α-Al2O3 (R-3c), C on Al's site next to a vacancy of O, net spin 1 μB at charge -2 and 0 μB at charge -3, in a metastable form at charge -2
functional: HISS
remark: it has rearranged away from the named sites; the same atoms are lower as another defect; one charge is never the lowest (negative U); a lower electronic state was found; such values missed their lab check
Franck–Condon shift d<sub>FC</sub> in charge state -3, from the geometry of charge state -2: 5.21 eV

wurtzite aluminium nitride (P6<sub>3</sub>mc), Mg–vacancy complex (Mg<sub>Al</sub>–V<sub>Al</sub>), spin state with total moment 2 μB for defect charge +2 and 1 μB for defect charge +1, metastable form of the defect at charge +1
functional: DD-r2SCAN
remark: the same atoms are lower as another defect; one charge is never the lowest (negative U); such values missed their lab check
Franck–Condon shift d<sub>FC</sub> in charge state +2, from the geometry of charge state +1: 0.84 eV
electron–phonon coupling strength (Huang–Rhys factor) in charge state +2, from the geometry of charge state +1: 12
effective phonon energy at charge +2, +2/+1 configuration coordinate: 63 meV
Franck–Condon shift d<sub>FC</sub> in charge state +1, from the geometry of charge state +2: 0.84 eV
electron–phonon coupling strength (Huang–Rhys factor) in charge state +1, from the geometry of charge state +2: 12
effective phonon energy at charge +1, +2/+1 configuration coordinate: 65 meV

4H-SiC (P63mc), Cl on C's site next to a vacancy of Si, on the hexagonal site of C and the quasi-cubic site of Si, net spin 2 μB at charge +1 and 1 μB at charge 0
functional: HSE06
remark: the spin is unsure; such values missed their lab check
Franck–Condon shift d<sub>FC</sub> in charge state +1, from the geometry of charge state 0: 0.33 eV
electron–phonon coupling strength (Huang–Rhys factor) in charge state +1, from the geometry of charge state 0: 5.3
effective phonon energy at charge +1, +1/0 configuration coordinate: 51 meV
Franck–Condon shift d<sub>FC</sub> in charge state 0, from the geometry of charge state +1: 0.33 eV
electron–phonon coupling strength (Huang–Rhys factor) in charge state 0, from the geometry of charge state +1: 4.9
effective phonon energy at charge 0, +1/0 configuration coordinate: 58 meV

α-quartz silicon dioxide, Hf–F complex (Hf<sub>Si</sub>–F<sub>i</sub>), spin state with total moment 0 μB for defect charge +1 and 1 μB for defect charge 0, metastable form of the defect at charge 0
functional: HSE06
remark: it has rearranged away from the named sites; the same atoms are lower as another defect; such values missed their lab check
Franck–Condon shift d<sub>FC</sub> in charge state 0, from the geometry of charge state +1: 6.71 eV

beta-trisilicon tetranitride, O–H complex (O<sub>N</sub>–H<sub>i</sub>), 3-fold Si-coordinated N site, mean distance 1.73 Å, total magnetic moment 0 μB for q = +2 and 1 μB for q = +1
functional: HISS
remark: one charge is never the lowest (negative U); the pair isn't bound at some charges; from an extrapolated curve; such values missed their lab check
Franck–Condon shift d<sub>FC</sub> in charge state +1, from the geometry of charge state +2: 2.39 eV
electron–phonon coupling strength (Huang–Rhys factor) in charge state +1, from the geometry of charge state +2: 53